Q: What does DFT-r2SCAN give for RhEuH3 (#221)?
A: The volume is 10.3 Å³ per atom.